formula  case  theory  remark  log10 of the rate constant of the forward reaction in s⁻¹ at 200 °C  log10 of the rate constant of the forward reaction in s⁻¹ at 300 °C  log10 of the rate constant of the forward reaction in s⁻¹ at 400 °C
Ir(hfac)(CO)2* → Ir(CF3C(O)CC(CF3)O)(CO)2* + H* on Ir(211) with 4.4 Al atoms nm⁻² preadsorbed  1.82 nm² cell, hfac: hexafluoroacetylacetonate  harmonic transition-state theory on optB88-vdW//rev-vdW-DF2  the same calculation in rev-vdW-DF2 missed its lab check on clean surfaces' barriers; it may split as it lands; the barrier may be too high, as the path starts above the reactants' lowest state; may be too fast, as any rise to the separated fragments isn't counted  -3.3  -0.6  1.2